Simulation summary

## HfTiS3Se in Pm, +1.5% biaxial strain in the (100) plane, other dimensions held
LDA results
calculated energy gap: 0.15 eV

## AgAuS$_{2}$ in C2/m, no. 12, (010) in-plane biaxial strain of +0.75%
LDA results
calculated energy gap: 0.00 eV

## ScRhIn5 in P4/mmm
HSEsol results
calculated energy gap: 0.00 eV

## CH6F6N3As in R-3m
r2SCAN+rVV10 results
calculated energy gap: 3.99 eV

## CaLaFe$_{4}$Ge$_{4}$ in P4/mmm, no. 123
HSEsol results
calculated energy gap: 0.00 eV

## KNaTa$_{2}$O$_{6}$ in Amm2, no. 38
HSE06@PBE results
calculated energy gap: 3.98 eV

## SrSnZr$_{2}$O$_{6}$ in R3, no. 146, under an applied pressure of 16 GPa
HSE06 results
calculated energy gap: 3.54 eV

## chalcopyrite CuAlSe2 in I-42d, +1.5% biaxial strain in the (100) plane
optB86b-vdW+U results
calculated energy gap: 1.39 eV
experiment: unstrained CuAlSe2 (chalcopyrite, I-42d): band gap 2.7 eV (298 K)

## LaPdSi$_{2}$ in Cmcm, no. 63, (001) in-plane biaxial strain of +2.25%, no out-of-plane cell relaxation
HSE06 results
calculated energy gap: 0.00 eV

## zinc aluminate in P$\bar{4}$2m, no. 111
PBEsol results
calculated energy gap: 3.03 eV

## Fe2CoAl2Ga2 in Fmmm, -4.5% biaxial strain in the (001) plane, other dimensions held
PBEsol results
calculated energy gap: 0.00 eV

## C51H33Cl3O4S4 in P1
AM05 results
calculated energy gap: 2.58 eV